Simulation summary

In$_{3}$PSb$_{2}$ (P3m1, No. 156), neutral vacant indium site (Va$_\text{In}$) (site 5 of 6), 36-atom supercell, referenced to the pure elements | PBEsol (remark: doubtful) | formation energy 2.22 eV
Cu$_{2}$MgY$_{2}$ (P4/mbm, No. 127), neutral vacant magnesium site (Va$_\text{Mg}$), 30-atom supercell, referenced to the pure elements | PET-OMat-S (machine-learned potential) | formation energy 1.29 eV
Al$_{9}$Ru$_{2}$Y$_{3}$ (Immm, No. 71), neutral vacant aluminum site (Va$_\text{Al}$) (10-fold site), 42-atom supercell, referenced to the pure elements | PET-OMat-S (machine-learned potential) | formation energy 1.82 eV
Mg$_{2}$SiTe$_{4}$ (I$\bar{4}$2m, No. 121), neutral vacant silicon site (Va$_\text{Si}$), 56-atom supercell, referenced to the pure elements | HSE06 (remark: doubtful: it includes the strain energy of another functional's geometry) | formation energy 3.28 eV
Fe2Si3 (P-3m1), neutral Si-on-Fe antisite, 30-atom cell, Si-rich | r²SCAN (remark: doubtful: a missing or small moment may come from starting with too little spin, or none) | formation energy 0.59 eV
PtRh (P4/nmm, No. 129), neutral vacant rhodium site (Va$_\text{Rh}$), Rh-rich case, periodic cell with 32 atoms | r²SCAN+SOC (remark: doubtful: it includes the strain energy of another functional's geometry) | formation energy 1.24 eV
PtPd12In3 (P4/mmm), neutral Pd vacancy (site 5 of 5), 32-atom cell, from the pure elements | MACE-MPA-0 (machine-learned potential) | formation energy 1.06 eV
Nb2NiSi2 (Immm), neutral Ni-on-Nb antisite, 35-atom cell, from the pure elements | r²SCAN+rVV10 | formation energy 2.57 eV
SSc$_{2}$ (P6$_{3}$mc, No. 186), neutral interstitial nitrogen atom (N$_\text{i}$), Sc-rich case, periodic cell with 24 atoms | PBEsol | formation energy -3.93 eV
ordered LaPd$_{2}$In$_{0.5}$Al$_{1.5}$ (C222, No. 21), neutral vacant aluminum site (Va$_\text{Al}$) (5-fold site), 30-atom supercell, referenced to the pure elements | SevenNet-0 (machine-learned potential) (remark: doubtful: it relaxed to a cell whose proportions differ from the given one's by over 8%) | formation energy 1.55 eV
Al$_{5}$InSc$_{6}$ (Immm, No. 71), neutral vacant scandium site (Va$_\text{Sc}$) (next to 7 Al, 1 In and 6 Sc), 24-atom supercell, referenced to the pure elements | PBEsol | formation energy 1.20 eV
Al$_{3}$Ca$_{2}$Pt (P6$_{3}$/mmc, No. 194), neutral vacant calcium site (Va$_\text{Ca}$), 36-atom supercell, referenced to the pure elements | r²SCAN+SOC (remark: doubtful: it includes the strain energy of another functional's geometry) | formation energy 2.02 eV